Calculated properties

derived from displacements and Berry phases for the dielectric response (r²SCAN) run on CaO4Y (Cm, #8) finished: frequency of the softest polar mode = 129 1/cm
derived from displacements and Berry phases for the dielectric response (r²SCAN+U) run on Ca2H6MnO6 (P21/c, #14) finished: frequency of the softest polar mode = 113 1/cm